Calculated properties

| crystal | space group | theory | remark | E_f [eV per atom] |
|---|---|---|---|---|
| Hf2ZrCu | P4/mmm, no. 123 | SevenNet-0 (machine-learned potential) | - | -0.1 |
| TiV2C2 | R-3m | TM | - | -0.7 |
| HfTi3N2 | Amm2, no. 38 | SevenNet-l3i5 (machine-learned potential) | - | -1.3 |
| LuCuNO | P4/mmm, no. 123 | vdW-DF2 | doubtful: it includes the strain energy of another functional's geometry | -1.5 |
| CrPdFeNi3 | R3m, no. 160 | GGA-PBEsol | not the ground state | 0.1 |
| Lu2HfO5 | C2/c, no. 15 | r²SCAN+rVV10 | - | -3.9 |
| Rb2AgInBr4 | P2/m, no. 10 | r²SCAN | - | -1.3 |
| Ba4Mg2Sb3As | Cm | PBEsol+D3 | doubtful: it includes the strain energy of another functional's geometry | -1.0 |